PET-OMat-S (machine-learned potential) run on tetragonal CuFePb [No. 129] finished: bulk modulus B = 72 GPa